formula; space group; functional; energy of formation [eV per atom]
CaLaZr2O6; R32; r2SCAN; -3.49